First-principles data

When the (010) surface plane of PbN3Br (space group Pnma, orthorhombic) (6.3 Å film) is calculated with WC, the electron affinity χ is 3.7 eV. When Si substituting for S in PtS (space group P42/mmc) (1 in 16) is calculated with PBEsol (remark: doubtful), the substitution energy is 1.8 eV. When the (110) surface plane of Ta5W3 (space group P4/mmm, tetragonal) (4.6 Å film) is calculated with optB88-vdW, the calculated bandgap is 0.0 eV. When bromine substituting for tellurium (Br_Te) (site 1 of 4) in MgCd4SeTe4 (space group Cm, monoclinic) (1 in 12) is calculated with r²SCAN, the lattice parameter a is 15.15 angstrom, the cell parameter along the b axis is 4.597 angstrom, the length of lattice vector c is 11.18 angstrom, the mean dopant–neighbour distance over the 4 closest atoms is 2.957 angstrom and the change in cell volume per atom is 0.975 %. We ran PBEsol on IrGaAl4 (space group I41/amd, tetragonal) and found that its incompressibility is 102 GPa. We ran mBEEF on YHI2 (space group R3m, rhombohedral) and found that its orientationally averaged effective hole mass (harmonic average) is 1.630 m_e. We ran PBEsol on a neutral Ge vacancy (site 9 of 9) in Sn6Ge9Si (space group Cm) (32-atom cell, from the pure elements) (remark: doubtful: it relaxed to a cell whose proportions differ from the given one's by over 8%) and found that its defect formation energy is 1.3 eV. When a neutral germanium vacancy defect (Vac_Ge) (site 1 of 3) in Ca2NbPt3Ge4 (space group P-4m2, tetragonal) (30-atom cell, from the pure elements) is calculated with r2SCAN+SOC (remark: doubtful: it includes the strain energy of another functional's geometry), the defect formation energy is 0.9 eV. We ran PBEsol on Fr2RbLuF6 (space group Fm-3m, cubic) and found that its average volume per atom is 22 A^3/atom. When Sc2BiSe (space group C2/m, monoclinic) is calculated with PBEsol, the mean density of states in a window of roughly ±0.4 eV centred on EF is 0.507 states/eV per atom, the GH is 43.25 GPa, the VRH Young's modulus is 109.1 GPa, the νH is 0.261, the polycrystalline longitudinal sound velocity is 4.398 km s⁻¹ and the transverse sound velocity vt of the polycrystalline aggregate is 2.501 km s⁻¹. When La2Ir2Au (space group P2/m, monoclinic) is calculated with r²SCAN, the average volume per atom is 24 A^3/atom. When zinc substituting for manganese (Zn_Mn) (site 1 of 2) in RuMn3S6 (space group R-3, rhombohedral) (1 in 9) is calculated with PBEsol+DMFT (remark: not the ground state), the largest long-lived d-shell local moment in the paramagnetic state is 3.792 μ_B and the maximum instantaneous local moment of a d shell is 3.943 μ_B. When VW2GeSi5 (space group Fmm2) is calculated with PBEsol, the average volume per atom is 13 A^3/atom. We ran PET-MAD-S 1.6 (machine-learned potential) on the (11-20) surface plane of HfTi3As2P2 (space group P3m1, trigonal) (5.3 Å film) and found that its surface energy σ is 1.8 J/m². When the (110) surface plane of ordered In0.5Ga0.5Sb (space group Pmc21, orthorhombic) (11.6 Å film) is calculated with r²SCAN, the ionisation energy is 4.7 eV. When Al substituting for Si in SrSi2 (space group P4332) (1 in 16) is calculated with PBEsol (remark: doubtful), the substitution energy is 0.2 eV. When yttrium substituting for barium (Y_Ba) in Ba2LaRuO6 (space group P-1, triclinic) (1 in 6) is calculated with HSE06 (remark: not the ground state; doubtful: it includes the strain energy of another functional's geometry), the substitution energy is -1.0 eV. When the (010) surface plane of Al2VO5 (space group Cmcm, orthorhombic) (9.3 Å film) is calculated with MACE-MPA-0 (machine-learned potential), the surface energy σ is 1.0 J/m². When ordered In0.5Al0.5I2 (space group P21/m, monoclinic) is calculated with HSE12s, the calculated widest DOS gap near the Fermi level EF is 3.360 eV and the calculated energy gap between occupied and unoccupied states is 3.360 eV. When the (11-20) surface plane of CsPo (space group P63/mmc, hexagonal) (9.3 Å film) is calculated with r²SCAN, the average distance from each atom to its closest neighbor is 3.539 angstrom, the height difference between the highest and lowest nuclei in the film is 6.198 angstrom and the closest atom–atom distance is 3.223 angstrom. We ran PBEsol on Cs2KNa3I6 (space group Cm, monoclinic) and found that its orientationally averaged effective hole mass (harmonic average) is 0.978 m_e and its enthalpy of mixing ΔH_mix from the P-3m1 end members CsK2I3 and CsNa2I3 is 5.074 meV/atom. When calcium substituting for yttrium (Ca_Y) (18-fold site) in YPd3AuB (space group P6/mmm, hexagonal) (1 in 6) is calculated with r2SCAN+SOC (remark: doubtful: it includes the strain energy of another functional's geometry), the substitution energy is 0.3 eV. We ran PET-OMat-S (machine-learned potential) on the (100) surface plane of MgGa2Al2 (space group I4/mmm, tetragonal) (8.2 Å film) and found that its surface energy σ is 0.7 J/m². When a neutral titanium vacancy defect (Vac_Ti) (11-fold site) in Ti6ZnTe2 (space group P-62m, hexagonal) (27-atom cell, from the pure elements) is calculated with r²SCAN, the defect formation energy is 1.4 eV. We ran r²SCAN on Cd substituting for Zn (site 1 of 4) in MgZn7O8 (space group C2/m) (1 in 21) and found that its lattice parameter a is 10.04 angstrom, its cell parameter along the b axis is 3.029 angstrom, its length of lattice vector c is 10.50 angstrom, its mean dopant–neighbour distance over the 6 closest atoms is 2.255 angstrom and its change in cell volume per atom is 1.590 %. When the (110) surface of V2Mo (space group I4/mmm) (12.8 Å film) is calculated with HSE06, the mean density of states in a window of roughly ±0.2 eV centred on EF is 0.869 states/eV per atom. We ran PBEsol on Tl2ZnSnSe4 (space group I-42m, tetragonal) and found that its average volume per atom is 26 A^3/atom. When a neutral Al vacancy (6-fold site) in Ir2Al3 (space group P-3m1) (45-atom cell) is calculated with r²SCAN, the average outward displacement of the defect's nearest neighbors is -0.065 angstrom and the maximum atomic displacement in the host lattice is 0.067 angstrom. We ran PBEsol on neutral hydrogen in an interstitial position (H_i) in Zn6S5Se (space group Cm, monoclinic) (36-atom cell) (remark: doubtful: the moment doesn't fit the electron count, so bands are partly filled on this k-mesh) and found that its net spin magnetisation per cell is 0.894 μ_B and its largest single-site spin moment (m_max) is 0.125 μ_B. When WPt5 (space group Cmmm, orthorhombic) is calculated with PET-MAD-S 1.6 (machine-learned potential), the average volume per atom is 15 A^3/atom. When CdZn6O7 (space group C2, monoclinic) is calculated with HISS, the calculated widest DOS gap near the Fermi level EF is 3.008 eV and the calculated energy gap between occupied and unoccupied states is 3.008 eV. We ran HSE06 on a (110) film of MgAuIn (about 9 Å thick, with Ag for the outermost Au) and found that its mean density of states in a window of roughly ±0.2 eV centred on EF is 0.345 states/eV per atom.